First-principles data

* HfO<sub>2</sub>(001) (monoclinic phase, bare surface), etch step *HfCl + HCl(g) → *HfCl-Cl + H (on 1 O) (HCl splitting its H-Cl bond; once the site has reacted with 1 HCl), simulation cell with a 1.06 nm² cross-section parallel to the surface: rev-vdW-DF2//r2SCAN+rVV10 (remark: not checked against measurements; the surface is metastable, as it has a lower form) forward activation barrier starting from the adsorbed reactant 0.09 eV, E<sub>TS</sub> relative to the separated reactants -0.12 eV, reverse reaction barrier 0.75 eV, overall activation barrier (maximum energy increase from any state to a subsequent one) 0.09 eV
* unimolecular decomposition of the free RuO<sub>2</sub>Br cation to O + RuOBr⁺: ωB97M-V//ωB97X-D3(BJ) (remark: not checked against measurements; unsure, as CCSD(T) disagrees; a ground state's spin is unsure) dissociation energy at 0 K 3.21 eV
* acetylacetone (enol) adsorbed on Si(100)-(2×1), with one OH and one H on each dimer, and every OH on the same side of the row, coverage 0.85 per nm², intact: RPBE-D3//r2SCAN+rVV10 (remark: not checked against measurements; at best metastable, as a reacted form is lower in r2SCAN+rVV10) adsorption energy, negative when adsorption is favourable -0.61 eV
* bare C54 TiSi<sub>2</sub>(001) surface, full inhibitor layer of butanethiol (bound by BuSH → C4H9S* + H*), grafting density 5.1 molecules/nm², 1.57 nm² simulation cell: r2SCAN+rVV10 (remark: the slab has a lower form) mean d(S-Ti) of the bonds to the surface 2.54 Å, mean d(S-Si) of the bonds to the surface 2.28 Å, mean Bader charge of the largest adsorbed fragment of a molecule -0.62 e, dipole moment change per cell with respect to the uninhibited surface (positive end outward = positive) 0.59 e Å
* the gas-phase dissociation CHI → CI + H: CCSD(T)//ωB97X-D3(BJ) (remark: not checked against measurements; a ground state's spin is unsure; spin-contaminated) bond dissociation energy D_0 3.41 eV
* gas-phase reaction AlMe2(OSiMe3) → AlMe2 + OSiMe3: a collision-limit estimate on CCSD(T)//PBE0-D3(BJ) (remark: not checked against measurements) upper-limit estimate of log10(k<sub>∞</sub> / s⁻¹) at T = 200 °C -45.0, upper-limit estimate of log10(k<sub>∞</sub> / s⁻¹) at T = 300 °C -33.8, upper-limit estimate of log10(k<sub>∞</sub> / s⁻¹) at T = 400 °C -26.0
* GaN, substitutional Re impurity at the Ga site (ReGa), spin-polarized, total moment 0 μB at charge state +4 and 1 μB at charge state +3: DD-r2SCAN (remark: an unsure charge correction) mass-weighted lattice relaxation ΔQ between the +4 and +3 charge states 1.42 amu^½ Å, maximum atomic displacement between charge states +4 and +3 0.06 Å
* gas-phase dissociative ionization e⁻ + SiCl2(NEtMe) → SiCl2⁺ + NEtMe + 2 e⁻: r2SCAN-D4//ωB97X-D3(BJ) (remark: not checked against measurements) E<sub>th</sub> (thermochemical, 0 K) 11.64 eV
* V_O in low-density a-InGaZnO<sub>4</sub> (5.53 g/cm³), sample #7 (168 atoms), Fermi level at the CBM, relative to ½O<sub>2</sub>: HSE (remark: a learned potential made the glass; not checked against measurements) formation energy of the most stable site plus percolation barrier for migration, charge +2 4.00 eV
* cerium-doped ZrO<sub>2</sub> in the polar Pca2_1 phase, Ce on 6.25% of cation sites, film constrained in plane to the (111) net of the polar phase, biaxially strained by -2%, own lowest-energy orientation, alloy modeled by one Zr<sub>30</sub>Ce<sub>2</sub>O<sub>64</sub> SQS: r²SCAN (remark: not checked against measurements) shortest axis of the pseudocubic unit cell 5.075 Å, intermediate axis length of the pseudocubic unit cell 5.095 Å, max(a<sub>pc</sub>, b<sub>pc</sub>, c<sub>pc</sub>) 5.254 Å
* B31 NiSi, migration of the C interstitial, path: the lowest for long-range travel along one line: RPBE (remark: not checked against measurements) diffusion barrier 0.84 eV
* isolated system of one neutral manganese atom and one neutral indium atom, lowest-energy electronic solution found, vs. two non-interacting atoms: scalar-relativistic CCSD(T) (remark: not checked against measurements) pair interaction energy at an interatomic distance of 1.3 Å 46.50 eV, pair interaction energy at an interatomic distance of 1.5 Å 20.65 eV, pair interaction energy at an interatomic distance of 1.6 Å 13.78 eV, pair interaction energy at an interatomic distance of 1.8 Å 6.204 eV, pair interaction energy at an interatomic distance of 2 Å 2.883 eV, pair interaction energy at an interatomic distance of 2.2 Å 1.102 eV